Simulation summary

At the DFT-PBEsol level, WV3Si3Ge (Pm, #6) shows an average V-site bond length (12 nearest neighbors) of 2.692 Å.